DFT results

| Formula | Case | Functional | Remark | Shortest Y–O bond [Å] | Y-O bond length (max) [Å] | r(Y_surf–O_ads) [Å] |
|---|---|---|---|---|---|---|
| hydroxylated cubic bixbyite Y2O3(111) (3.1 bridging OH/nm²) | surface Y atom (bonded to 5 O, and to O of the adsorbate; 1.3 Å below the adsorbate-free surface's top heavy atom) beside the adsorbed product of the step OH* + CF3COOH → O2CCF3* + H2O, θ = 0.52 nm⁻² | r²SCAN+rVV10 | the product may have lower forms | 2.17 | 2.38 | 2.40 |